[RPBE on rescaled r²SCAN geometries] Mo (space group Im-3m, No. 229), pair of substitutional Ru and Cl atoms on the Mo sublattice, 108-site supercell (remark: not checked against measurements; only an order of magnitude, with no vibrational entropy): equilibrium log₁₀[c_pair/(c_1 c_2)] in dilute solution at 100 °C (c_1 and c_2 for unpaired atoms, all concentrations per host atom) = 5.2, equilibrium log₁₀[c_pair/(c_1 c_2)] in dilute solution at 400 °C (c_1 and c_2 for unpaired atoms, all concentrations per host atom) = 3.3
[PBEsol on rescaled r²SCAN geometries] Ru (space group P63/mmc, No. 194), complex of an interstitial H atom and a substitutional S_Ru defect, 96-site supercell (remark: not checked against measurements; only an order of magnitude, with no vibrational entropy): equilibrium log₁₀[c_pair/(c_1 c_2)] in dilute solution at 100 °C (c_1 and c_2 for unpaired atoms, all concentrations per host atom) = 3.5, equilibrium log₁₀[c_pair/(c_1 c_2)] in dilute solution at 400 °C (c_1 and c_2 for unpaired atoms, all concentrations per host atom) = 2.2